Computed values

[r²SCAN] orthorhombic YMg2In3 (space group Immm, no. 71): V/N = 25 Å³/atom